Calculated properties

r2SCAN gives half-Heusler GdNiBi a mean Bader charge (Gd) of 1.46 e, a mean Bader charge (Ni) of -0.71 e and a mean Bader charge (Bi) of -0.74 e.
r2SCAN gives Hf2ZrNi4As4 in Pm, monoclinic a mean Bader charge (Hf) of 1.63 e, a mean Bader charge (Zr) of 1.64 e, a mean Bader charge (Ni) of -0.22 e and a mean Bader charge (As) of -1.01 e.
r2SCAN predicts that Ag3Zn5 in Cmmm, orthorhombic has a mean Bader charge (Ag) of -0.31 e and a mean Bader charge (Zn) of 0.19 e.
r2SCAN predicts that CaPtIn6 in P4/mmm has a mean Bader charge (Ca) of 1.41 e, a mean Bader charge (Pt) of -1.31 e and a mean Bader charge (In) of -0.02 e.
r2SCAN gives AlTiTaO6 in P42nm, tetragonal a mean Bader charge (Al) of 2.60 e, a mean Bader charge (Ti) of 2.39 e, a mean Bader charge (Ta) of 3.06 e and a mean Bader charge (O) of -1.34 e.
r2SCAN+rVV10 predicts that La4As2TeSe in P2/m, monoclinic has a mean Bader charge (La) of 1.60 e, a mean Bader charge (As) of -1.80 e, a mean Bader charge (Te) of -1.37 e and a mean Bader charge (Se) of -1.44 e.
r2SCAN predicts that Ca2Au5Ga3 in P-4m2, tetragonal has a mean Bader charge (Ca) of 1.48 e, a mean Bader charge (Au) of -0.64 e and a mean Bader charge (Ga) of 0.08 e.
r2SCAN gives Ti2CrB6 in P6/mmm, hexagonal a mean Bader charge (Ti) of 1.53 e, a mean Bader charge (Cr) of 1.10 e and a mean Bader charge (B) of -0.69 e.